compound	space group	system	method	remark	result
cubic In2O3	-	Ti(In)–V(In) complex	PBE0	the host may rearrange around Ti_In–v_In(+1)	E(+1/-2) - E_VBM 2.14 eV
K3MnCrO8 (potassium manganese chromium oxide)	R3m	H(i) defect	r2SCAN with HSE06 band edges	further charges may be stable; Its formation energy is below zero at every Fermi level, so either the crystal takes up this defect in bulk, or a competing phase that would limit it isn't listed	E(+1/0) - E_VBM 0.78 eV; donor ionization energy (+1/0) 1.27 eV
B-type Sc2O3	C2/m	C on O's site, site 2a at 0 0 0	DFT-HSE06	further charges may be stable	E(-1/-2) - E_VBM 2.99 eV; E_CBM - E(-1/-2) 2.24 eV
TlBiTe2 (thallium bismuth telluride)	R-3m	Tl(i) defect	DFT-HSE06	-	E(+1/0) - E_VBM 0.67 eV; donor ionization energy (+1/0) 0.00 eV
BaZnGaF7 (barium zinc gallium fluoride)	P21/c	V(F) defect, 4e site (0.02, 0.52, 0.73)	DD-RSH-CAM	further charges may be stable	E(+1/-1) - E_VBM 8.69 eV; E_CBM - E(+1/-1) 2.90 eV
H-type La2O7Si2	-	F(O) defect, 2i site at (0.06, 0.98, 0.15)	r2SCAN with HSE06 band edges	further charges may be stable	E(+1/-1) - E_VBM 4.95 eV; E_CBM - E(+1/-1) 1.89 eV
sapphire (Al2O3)	-	Zn(Al)–V(O) complex	PBE0	at or just beyond a band edge in HSE06	E(-1/-2) - E_VBM 8.58 eV; E_CBM - E(-1/-2) 0.28 eV
orthorhombic P2Si	Pbam	V(P) defect, Wyckoff position 4g (0.17, 0.3, 0)	r2SCAN+rVV10 with HSE06 band edges	further charges may be stable	E(+1/0) - E_VBM 0.55 eV; donor ionization energy (+1/0) 1.33 eV; acceptor ionization energy (0/-1) 1.12 eV; E_CBM - E(0/-1) 0.75 eV